At the GGA-PBE level, C2GePb3 (Pm) (remark: doubtful: the result may have an error that comes from the set-up or the analysis) shows a d_avg (Pb site to first-shell neighbours) of 2.410 Å.